First-principles data

formula  space group  method  result
Sr2GaAlS5  Cmc2_1  DFT-r2SCAN  nearest neighbours (Ga–S) 2.22 Å; nearest neighbours (Al–S) 2.25 Å; nearest neighbours (Sr–S) 2.97 Å
kieserite-type MnSeO4·H2O  -  r2SCAN+U  nearest neighbours (H–O) 0.99 Å; nearest neighbours (Se–O) 1.64 Å; nearest neighbours (Mn–O) 2.11 Å
MgIBr  C2/m  r2SCAN+rVV10  nearest neighbours (Mg–Br) 2.67 Å; nearest neighbours (Mg–I) 2.90 Å
RhInSn2  Cmcm  DFT-r2SCAN  nearest neighbours (Rh–In) 2.78 Å; nearest neighbours (Rh–Sn) 2.79 Å
MgMnIn4S8  R3m  DFT-r2SCAN  nearest neighbours (Mg–S) 2.45 Å; nearest neighbours (In–S) 2.49 Å; nearest neighbours (Mn–S) 2.56 Å
CaV2Al20  Fd-3m  DFT-r2SCAN  nearest neighbours (V–Al) 2.56 Å; nearest neighbours (Al–Al) 2.68 Å; nearest neighbours (Ca–Al) 3.12 Å
GdYO2(OH)2  Pm  DFT-r2SCAN  nearest neighbours (O–H) 0.96 Å; nearest neighbours (Y–O) 2.27 Å; nearest neighbours (Gd–O) 2.29 Å
Nb2PtCu  P4/mmm  DFT-r2SCAN  nearest neighbours (Nb–Nb) 2.77 Å; nearest neighbours (Pt–Cu) 2.77 Å
C18H20N6O6  P-1  r2SCAN+rVV10  nearest neighbours (H–N) 1.02 Å; nearest neighbours (C–H) 1.08 Å; nearest neighbours (O–N) 1.25 Å; nearest neighbours (C–N) 1.33 Å; nearest neighbours (C–C) 1.36 Å
MnPd2  C2/m  DFT-r2SCAN  nearest neighbours (Mn–Pd) 2.68 Å; nearest neighbours (Pd–Pd) 2.73 Å
K2UMoO6  I4/mmm  r2SCAN+U  nearest neighbours (Mo–O) 2.00 Å; nearest neighbours (U–O) 2.03 Å; nearest neighbours (K–O) 2.92 Å
Rb2SnO2  P-1  DFT-r2SCAN  nearest neighbours (Sn–O) 1.99 Å; nearest neighbours (Rb–O) 2.81 Å
La3In3AlGe2  P-62m  DFT-r2SCAN  nearest neighbours (In–Al) 2.93 Å; nearest neighbours (In–Ge) 2.96 Å; nearest neighbours (La–Al) 3.10 Å
YIr3Ga2  P6/mmm  DFT-r2SCAN  nearest neighbours (Ir–Ga) 2.50 Å; nearest neighbours (Y–Ga) 3.20 Å
Sr3Pt2Sn4  C2/m  DFT-r2SCAN  nearest neighbours (Pt–Sn) 2.69 Å; nearest neighbours (Sr–Pt) 3.15 Å; nearest neighbours (Sr–Sn) 3.19 Å
Cu5Au4  I4/mmm  DFT-r2SCAN  nearest neighbours (Cu–Au) 2.58 Å; nearest neighbours (Cu–Cu) 2.62 Å
C5H10N2O8Zn  P-1  r2SCAN+rVV10  nearest neighbours (Zn–O) 2.03 Å
GaCrMoO6  P4_2nm  r2SCAN+U  nearest neighbours (Mo–O) 1.90 Å; nearest neighbours (Ga–O) 1.95 Å; nearest neighbours (Cr–O) 1.96 Å
RbBeTiS3  Cmcm  DFT-r2SCAN  nearest neighbours (Be–S) 2.09 Å; nearest neighbours (Ti–S) 2.50 Å; nearest neighbours (Rb–S) 3.31 Å
MoCo3Ni4  I4/mmm  DFT-r2SCAN  nearest neighbours (Co–Co) 2.46 Å; nearest neighbours (Mo–Co) 2.46 Å; nearest neighbours (Ni–Ni) 2.46 Å
Cu2SiSe3  Imm2  DFT-r2SCAN  nearest neighbours (Si–Se) 2.26 Å; nearest neighbours (Cu–Se) 2.38 Å
TiPd5P  P4/mmm  DFT-r2SCAN  nearest neighbours (Pd–P) 2.43 Å; nearest neighbours (Ti–Pd) 2.77 Å
Ca2InGa6  P-3m1  DFT-r2SCAN  nearest neighbours (Ga–Ga) 2.63 Å; nearest neighbours (In–Ga) 2.82 Å; nearest neighbours (Ca–Ga) 3.25 Å
CuAu-ordered InGaSb2  -  r2SCAN+rVV10  nearest neighbours (Ga–Sb) 2.67 Å; nearest neighbours (In–Sb) 2.80 Å
Hf5TaFe6  Cmmm  DFT-r2SCAN  nearest neighbours (Ta–Fe) 2.65 Å; nearest neighbours (Hf–Fe) 2.67 Å
YNi2B  P6_222  DFT-r2SCAN  nearest neighbours (Ni–B) 1.98 Å; nearest neighbours (Y–B) 2.81 Å
CoRu4Ir4  I4/mmm  DFT-r2SCAN  nearest neighbours (Ru–Ru) 2.62 Å; nearest neighbours (Ir–Ir) 2.67 Å; nearest neighbours (Co–Ir) 2.68 Å
LiAgPuBr6  P-31c  r2SCAN+U  nearest neighbours (Li–Br) 2.76 Å; nearest neighbours (Pu–Br) 2.77 Å; nearest neighbours (Ag–Br) 2.88 Å
Ca3Y4Te8  C2/m  r2SCAN+rVV10  nearest neighbours (Y–Te) 3.06 Å; nearest neighbours (Ca–Te) 3.09 Å
Sm5Ga3  P4/ncc  DFT-r2SCAN  nearest neighbours (Ga–Ga) 2.63 Å; nearest neighbours (Sm–Ga) 3.06 Å
C40H24F4N2O8Ru2  P-1  r2SCAN+rVV10  nearest neighbours (H–C) 1.08 Å; nearest neighbours (C–O) 1.27 Å; nearest neighbours (C–F) 1.34 Å; nearest neighbours (N–C) 1.35 Å; nearest neighbours (C–C) 1.37 Å; nearest neighbours (Ru–O) 2.04 Å
Mg3TiPd2  Fd-3m  DFT-r2SCAN  nearest neighbours (Ti–Pd) 2.62 Å; nearest neighbours (Mg–Pd) 2.79 Å